DFT results

Formula	System	Theory	Remark	Result
a-InGaZnO (In:Ga:Zn = 2:2:1)	98 O atoms, pristine, quenched model 1	LAK on r2SCAN geometries	such values missed their lab check; a learned potential made the glass	average absolute nuclear quadrupole coupling constant C_Q of ¹⁷O across all sites 3.83 MHz; mean absolute ¹⁷O quadrupolar coupling constant C_Q over the 60 sites coordinated by 3 metal atoms 4.66 MHz; mean absolute ¹⁷O quadrupolar coupling constant C_Q over the 38 sites coordinated by 4 metal atoms 2.53 MHz
amorphous In-Ga-Zn oxide (In:Ga:Zn = 5:1:3)	defect-free	r2SCAN with semicore states	such values missed their lab check; a learned potential made the glass	¹⁷O C_Q magnitude averaged over sites and over 4 quenched models 2.97 MHz; ¹⁷O ⟨abs(C_Q)⟩ (min over 4 quenched cells) 2.79 MHz; average magnitude of the ¹⁷O quadrupole coupling constant C_Q, highest of 4 melt-quenched structures 3.10 MHz; scatter (1σ) of the mean size of the quadrupole coupling C_Q of ¹⁷O (over 4 quenched samples) 0.15 MHz; mean size of the quadrupole coupling C_Q of ⁶⁷Zn (mean over 4 quenched samples) 21.7 MHz; mean size of the quadrupole coupling C_Q of ⁶⁷Zn (lowest of 4 quenched samples) 20.2 MHz
a-InGaZnO (In:Ga:Zn = 5:1:6)	undefected	r2SCAN with semicore states	such values missed their lab check; a learned potential made the glass	¹⁷O C_Q magnitude averaged over sites and over 4 quenched models 2.89 MHz; ¹⁷O ⟨abs(C_Q)⟩ (min over 4 quenched cells) 2.65 MHz; average magnitude of the ¹⁷O quadrupole coupling constant C_Q, highest of 4 melt-quenched structures 3.05 MHz; scatter (1σ) of the mean size of the quadrupole coupling C_Q of ¹⁷O (over 4 quenched samples) 0.18 MHz; mean size of the quadrupole coupling C_Q of ⁶⁷Zn (mean over 4 quenched samples) 21.2 MHz; mean size of the quadrupole coupling C_Q of ⁶⁷Zn (lowest of 4 quenched samples) 20.7 MHz
a-InGaZnO (In:Ga:Zn = 1:1:4)	84 O atoms, pristine, quenched model 3	HSE06 on r2SCAN geometries	such values missed their lab check; a learned potential made the glass	average absolute nuclear quadrupole coupling constant C_Q of ¹⁷O across all sites 3.22 MHz; mean absolute ¹⁷O quadrupolar coupling constant C_Q over the 21 sites coordinated by 3 metal atoms 4.84 MHz; mean absolute ¹⁷O quadrupolar coupling constant C_Q over the 63 sites coordinated by 4 metal atoms 2.67 MHz
amorphous In-Ga-Zn oxide (In:Ga:Zn = 1:3:2)	96 O atoms, defect-free, quenched sample 3	HSE06 on r2SCAN geometries	such values missed their lab check; a learned potential made the glass	average absolute nuclear quadrupole coupling constant C_Q of ¹⁷O across all sites 4.05 MHz; mean absolute ¹⁷O quadrupolar coupling constant C_Q over the 58 sites coordinated by 3 metal atoms 4.92 MHz; mean absolute ¹⁷O quadrupolar coupling constant C_Q over the 36 sites coordinated by 4 metal atoms 2.70 MHz
amorphous In-Zn mixed oxide with a molar In-to-Zn ratio of 1:1	90 O atoms, pristine, quenched model 2	LAK on r2SCAN geometries	such values missed their lab check; a learned potential made the glass	average absolute nuclear quadrupole coupling constant C_Q of ¹⁷O across all sites 2.51 MHz; mean absolute ¹⁷O quadrupolar coupling constant C_Q over the 15 sites coordinated by 3 metal atoms 4.24 MHz; mean absolute ¹⁷O quadrupolar coupling constant C_Q over the 75 sites coordinated by 4 metal atoms 2.17 MHz
amorphous In-Zn mixed oxide with a molar In-to-Zn ratio of 2:1	96 O atoms, pristine, quenched model 1	HSE06 on r2SCAN geometries	such values missed their lab check; a learned potential made the glass	average absolute nuclear quadrupole coupling constant C_Q of ¹⁷O across all sites 2.88 MHz; mean absolute ¹⁷O quadrupolar coupling constant C_Q over the 24 sites coordinated by 3 metal atoms 4.59 MHz; mean absolute ¹⁷O quadrupolar coupling constant C_Q over the 67 sites coordinated by 4 metal atoms 2.35 MHz; mean absolute ¹⁷O quadrupolar coupling constant C_Q over the 5 sites coordinated by 5 metal atoms 1.68 MHz
a-InGaZnO (In:Ga:Zn = 1:3:6)	84 O atoms, pristine, quenched model 4	HSE06 on r2SCAN geometries	such values missed their lab check; a learned potential made the glass	average absolute nuclear quadrupole coupling constant C_Q of ¹⁷O across all sites 3.62 MHz; mean absolute ¹⁷O quadrupolar coupling constant C_Q over the 32 sites coordinated by 3 metal atoms 5.03 MHz; mean absolute ¹⁷O quadrupolar coupling constant C_Q over the 52 sites coordinated by 4 metal atoms 2.75 MHz
amorphous InGaZnO4	96 O atoms, defect-free, quenched sample 5	r2SCAN with semicore states	such values missed their lab check; a learned potential made the glass	average absolute nuclear quadrupole coupling constant C_Q of ¹⁷O across all sites 3.54 MHz; mean absolute ¹⁷O quadrupolar coupling constant C_Q over the 43 sites coordinated by 3 metal atoms 4.73 MHz; mean absolute ¹⁷O quadrupolar coupling constant C_Q over the 53 sites coordinated by 4 metal atoms 2.56 MHz
glassy In2O3	108 O atoms, pristine, quenched model 4	r2SCAN with semicore states	such values missed their lab check; a learned potential made the glass	average absolute nuclear quadrupole coupling constant C_Q of ¹⁷O across all sites 2.92 MHz; mean absolute ¹⁷O quadrupolar coupling constant C_Q over the 32 sites coordinated by 3 metal atoms 4.48 MHz; mean absolute ¹⁷O quadrupolar coupling constant C_Q over the 75 sites coordinated by 4 metal atoms 2.27 MHz
a-InGaZnO (In:Ga:Zn = 3:1:2)	96 O atoms, pristine, quenched model 1	r2SCAN with semicore states	such values missed their lab check; a learned potential made the glass	average absolute nuclear quadrupole coupling constant C_Q of ¹⁷O across all sites 3.36 MHz; mean absolute ¹⁷O quadrupolar coupling constant C_Q over the 38 sites coordinated by 3 metal atoms 4.79 MHz; mean absolute ¹⁷O quadrupolar coupling constant C_Q over the 58 sites coordinated by 4 metal atoms 2.43 MHz
a-InGaZnO (In:Ga:Zn = 4:2:3)	96 O atoms, pristine, quenched model 5	r2SCAN with semicore states	such values missed their lab check; a learned potential made the glass	average absolute nuclear quadrupole coupling constant C_Q of ¹⁷O across all sites 3.37 MHz; mean absolute ¹⁷O quadrupolar coupling constant C_Q over the 42 sites coordinated by 3 metal atoms 4.58 MHz; mean absolute ¹⁷O quadrupolar coupling constant C_Q over the 53 sites coordinated by 4 metal atoms 2.43 MHz
amorphous Ga-Zn mixed oxide with a molar Ga-to-Zn ratio of 1:1	90 O atoms, pristine, quenched model 1	r²SCAN	such values missed their lab check; a learned potential made the glass	average absolute nuclear quadrupole coupling constant C_Q of ¹⁷O across all sites 4.22 MHz; mean absolute ¹⁷O quadrupolar coupling constant C_Q over the 55 sites coordinated by 3 metal atoms 5.08 MHz; mean absolute ¹⁷O quadrupolar coupling constant C_Q over the 33 sites coordinated by 4 metal atoms 2.77 MHz
amorphous In-Ga mixed oxide with a molar In-to-Ga ratio of 1:1	undefected	HSE06 on r2SCAN geometries	such values missed their lab check; a learned potential made the glass	¹⁷O C_Q magnitude averaged over sites and over 4 quenched models 4.37 MHz; ¹⁷O ⟨abs(C_Q)⟩ (min over 4 quenched cells) 4.19 MHz; average magnitude of the ¹⁷O quadrupole coupling constant C_Q, highest of 4 melt-quenched structures 4.62 MHz; scatter (1σ) of the mean size of the quadrupole coupling C_Q of ¹⁷O (over 4 quenched samples) 0.18 MHz; mean size of the quadrupole coupling C_Q of ⁷¹Ga (mean over 4 quenched samples) 16.8 MHz; mean size of the quadrupole coupling C_Q of ⁷¹Ga (lowest of 4 quenched samples) 15.9 MHz
a-InGaZnO (In:Ga:Zn = 3:1:1)	98 O atoms, pristine, quenched model 2	r²SCAN	such values missed their lab check; a learned potential made the glass	average absolute nuclear quadrupole coupling constant C_Q of ¹⁷O across all sites 3.06 MHz; mean absolute ¹⁷O quadrupolar coupling constant C_Q over the 32 sites coordinated by 3 metal atoms 4.41 MHz; mean absolute ¹⁷O quadrupolar coupling constant C_Q over the 66 sites coordinated by 4 metal atoms 2.41 MHz
a-InGaZnO (In:Ga:Zn = 10:1:1)	105 O atoms, pristine, quenched model 3	HSE06 on r2SCAN geometries	such values missed their lab check; a learned potential made the glass	average absolute nuclear quadrupole coupling constant C_Q of ¹⁷O across all sites 3.09 MHz; mean absolute ¹⁷O quadrupolar coupling constant C_Q over the 29 sites coordinated by 3 metal atoms 4.67 MHz; mean absolute ¹⁷O quadrupolar coupling constant C_Q over the 76 sites coordinated by 4 metal atoms 2.49 MHz